Simulation summary

Calculations on a surface Si atom (bonded to 3 Si, and to O of the adsorbate; 0.2 Å above the adsorbate-free surface's top heavy atom) beside reacted acetic acid (inserted into a surface Si-Si bond) on adsorbate-free Si(111) (2×2) surface with adatoms and rest atoms (adsorbate coverage of 0.65 per nm²) with r2SCAN+rVV10 (remark: the real surface's full reconstruction is left out; other products may be lower) yield a shortest bond length Si-Si of 2.40 Å, a longest bond length Si-Si of 2.56 Å and a bond length Si-O (to the adsorbate) of 1.62 Å.